DFT results

Crystal & Symmetry & Theory & Theoretical band gap [eV] \\
\hline
tetragonal K$_{3}$BeF$_{5}$ & I4/mcm, #140 & HSE & 8.78 \\
monoclinic CrV$_{2}$O$_{5}$ & Cc, #9 & r2SCAN+U & 0.84 \\